- GaN (P63mc) with Zr on 2.78% of the Ga sites (1.2×10²¹ cm⁻³), periodic array of neutral dopants, at the undoped r2SCAN lattice, no spin-orbit coupling: r²SCAN (remark: the same calculation in HSE06 missed its lab check) E_F − E_VBM 3.686 eV, blue shift of the absorption edge 1.548 eV, conduction-electron optical mass m_opt 0.481 m_e, Drude plasma frequency 1.87 eV
- amorphous SiO2 with surface densities of 2.1 OSi(CH3)3 per nm² and 2.1 OH per nm², one impact of a neutral 50 eV Ar atom, normal incidence, aimed 0.1 Å from the highest Si atom, on a line passing 1.55 Å from H 1.8 Å above the top and 1.67 Å from H 1.9 Å above the top, slab at 0 K, at the moment of greatest force on the projectile: r²SCAN+rVV10 on r²SCAN geometries (remark: not checked against measurements; one trajectory, not a mean; a learned potential made the glass) potential energy change ΔE_pot from the resting slab and far-off projectile 26.18 eV